Computed values

Q: What does r2SCAN, without spin-orbit coupling, over all directions give for BeZnO₂ (I4̄2d)?
A: The me* is 0.39 m0.

Q: What does HSE06 with spin-orbit coupling where it matters, over all directions give for Si₂O₃Cl₂ (I2₁3)?
A: The me* is 0.53 m0.

Q: What does r2SCAN+rVV10 give for Cs5HI4 (P4/m)?
A: The me* is 0.68 m0.

Task: estimate the r²SCAN result for NaCl-type strontium oxide.
Answer: me* 0.52 m0
As measured, it has an electron mass of 0.77 m_e (polaron, Hall mobility).

Q: What does r2SCAN+rVV10 give for DyNaO₂ (I4₁/amd)?
A: The me* is 0.57 m0.

Task: estimate the r2SCAN+rVV10 result for AlInTeO₆ (P3̄1c).
Answer: me* 0.31 m0

Q: What does r2SCAN, without spin-orbit coupling, over all directions give for Mg3ZnS4 (Pmn21)?
A: The me* is 0.28 m0.

Task: estimate the r2SCAN, without spin-orbit coupling, over all directions result for 15R-silicon carbide.
Answer: me* 0.50 m0
Experimentally, it has an electron mass of 1 m_e (15R).

Task: estimate the r2SCAN+rVV10 result for RbKNa2Bi2Si2O7(CO3)2 (P2).
Answer: me* 1.00 m0

Q: What does r2SCAN+rVV10, without spin-orbit coupling, over all directions give for LiZnBeAlSe4 (Pc)?
A: The me* is 0.25 m0.

Q: What does HSE06 with spin-orbit coupling where it matters, over all directions give for Sr₃BO₃As (P6₃/mmc)?
A: The me* is 0.28 m0.

Task: estimate the r2SCAN+rVV10, without spin-orbit coupling, over all directions result for In₂BaTe₄ (Cccm).
Answer: me* 0.48 m0

Task: estimate the r2SCAN, without spin-orbit coupling, over all directions result for EuB2O4 (Pccn).
Answer: me* 0.67 m0

Q: What does HSE06 with spin-orbit coupling where it matters, over all directions give for Po₄O₁₆SeTe₃ (P1) (carriers: electrons)?
A: The me* is 0.67 m0.

Q: What does r2SCAN, without spin-orbit coupling, over all directions give for CaO (calcium oxide)?
A: The me* is 0.57 m0.
In experiments on CaO (phase not stated), the electron mass is 0.5 m_e (700 K, Hall mobility).

Task: estimate the r2SCAN+rVV10 result for Cd(OH)F (cadmium hydroxyfluoride) (P6₃mc).
Answer: me* 0.39 m0

Task: estimate the HSE06 with spin-orbit coupling where it matters, over all directions result for Ta₂BaSe₄ (Pbcm) (carriers: electrons).
Answer: me* 0.80 m0

Task: estimate the HSE06 with spin-orbit coupling where it matters, over all directions result for Ga₂Mg₃BaGe₂O₁₀Cl₂ (C2) (carriers: electrons).
Answer: me* 0.38 m0

Q: What does r²SCAN give for Mg3BeS4 (I-42m)?
A: The me* is 0.45 m0.

Task: estimate the r2SCAN, without spin-orbit coupling, over all directions result for Al₂CuLiS₄ (Pc).
Answer: me* 0.30 m0

Task: estimate the r2SCAN+rVV10 result for InAsO₄ (indium arsenate) (P2/c).
Answer: me* 0.24 m0

Task: estimate the r2SCAN+rVV10, without spin-orbit coupling, over all directions result for AsS₃ (R3̄c).
Answer: me* 1.25 m0

Task: estimate the r²SCAN result for SnSrF₆ (P3̄1c).
Answer: me* 0.75 m0

Task: estimate the HSE06 with spin-orbit coupling where it matters, over all directions result for BaGeSiO₅ (P2₁2₁2₁) (carriers: electrons).
Answer: me* 0.52 m0

Task: estimate the r2SCAN+rVV10 result for GaGeAsO₆ (P312).
Answer: me* 0.26 m0

Q: What does r2SCAN+rVV10 give for TlGa₃B₄O₁₂ (P2₁/c)?
A: The me* is 0.64 m0.

Q: What does r2SCAN+rVV10 give for ordered Mg₀.₅Zn₀.₅O (Cmmm)?
A: The me* is 0.32 m0.

Q: What does r2SCAN+rVV10 give for TbKCl₄ (P4/nbm)?
A: The me* is 1.30 m0.

Q: What does r²SCAN give for Ga₄SrO₇ (C2/c)?
A: The me* is 0.38 m0.

Task: estimate the r2SCAN+rVV10, without spin-orbit coupling, over all directions result for Cs2Ge2Se5 (P-43m).
Answer: me* 0.68 m0

Q: What does r²SCAN give for GaBeSiN₃ (P2₁)?
A: The me* is 0.40 m0.

Task: estimate the r2SCAN+rVV10 result for GaAlAs2O8 (P-1).
Answer: me* 0.32 m0